DFT results

* gas-phase reaction RhH(CO)⁻ → Rh(CO) + H⁻: ωB97M-V//ωB97X-D3(BJ) (remark: not checked against measurements) reaction energy for dissociation at 0 K 3.14 eV
* the gas-phase dissociation CF3COMe⁻ → CF3CO⁻ + CH3, parent molecule: 1,1,1-trifluoroacetone: ωB97M-V//ωB97X-D3(BJ) (remark: not checked against measurements) reaction energy for dissociation at 0 K 2.39 eV
* loss of O⁺ from gas-phase SiOI$_2$⁺ leaving neutral SiI$_2$: ωB97M-V//ωB97X-D3(BJ) (remark: not checked against measurements) reaction energy for dissociation at 0 K 9.32 eV
* gas-phase dissociation NbF4(NHMe)⁺ → NbF3(NHMe)⁺ + F: ωB97M-V//ωB97X-D3(BJ) (remark: not checked against measurements; the ion is at best metastable) reaction energy for dissociation at 0 K 3.25 eV
* breakup of free CHCl$_2$I⁻ (a cluster of weakly interacting fragments) into the CCl$_2$I⁻ anion and neutral H: ωB97M-V//ωB97X-D3(BJ) (remark: not checked against measurements) reaction energy for dissociation at 0 K 3.30 eV
* gas-phase dissociation Si(NH2)(OMe)2⁺ → Si(NH2)(OMe) + OCH3⁺ (rearranged): ωB97M-V//ωB97X-D3(BJ) (remark: not checked against measurements) reaction energy for dissociation at 0 K 4.07 eV
* gas-phase dissociation YEtCl2⁺ → YCl2 + C2H5⁺: ωB97M-V//ωB97X-D3(BJ) (remark: not checked against measurements) reaction energy for dissociation at 0 K 2.77 eV
* gas-phase dissociation ZrCl2(OMe)2⁺ → ZrCl2(OMe)⁺ + OCH3: ωB97M-V//ωB97X-D3(BJ) (remark: not checked against measurements) reaction energy for dissociation at 0 K 2.06 eV
* gas-phase dissociation ZrCl2(NMe2)2⁺ → ZrCl2(NMe2) + NMe2⁺: ωB97M-V//ωB97X-D3(BJ) (remark: not checked against measurements; a ground state's spin is unsure; the ion is taken intact, though it has a lower isomer) reaction energy for dissociation at 0 K 4.74 eV
* reaction SiHClBr⁺(g) → SiHBr⁺(g) + Cl(g): ωB97M-V//ωB97X-D3(BJ) (remark: not checked against measurements) reaction energy for dissociation at 0 K 4.63 eV
* gas-phase dissociation NEt2⁻ → CH3CHNCH2CH3 + H⁻, parent molecule: diethylaminyl radical: ωB97M-V//ωB97X-D3(BJ) (remark: not checked against measurements) reaction energy for dissociation at 0 K 1.17 eV
* the gas-phase dissociation SiCl2(OtBu)⁺ → SiCl2⁺ + OtBu: ωB97M-V//ωB97X-D3(BJ) (remark: not checked against measurements) reaction energy for dissociation at 0 K 5.75 eV
* loss of O⁺ from gas-phase MoOBr$_2$⁺ leaving neutral MoBr$_2$: ωB97M-V//ωB97X-D3(BJ) (remark: not checked against measurements) reaction energy for dissociation at 0 K 11.14 eV
* gas-phase dissociation Sn(O)Me2⁺ → SnMe2 + O⁺: ωB97M-V//ωB97X-D3(BJ) (remark: not checked against measurements; the ion is at best metastable) reaction energy for dissociation at 0 K 9.21 eV
* gas-phase dissociation W(iPr)Cl5⁺ (rearranged) → WCl5⁺ + iPr: ωB97M-V//ωB97X-D3(BJ) (remark: not checked against measurements) reaction energy for dissociation at 0 K 2.55 eV
* gas-phase dissociation TaCl4(SMe)⁻ → TaCl3(SMe)⁻ + Cl: ωB97M-V//ωB97X-D3(BJ) (remark: not checked against measurements) reaction energy for dissociation at 0 K 4.54 eV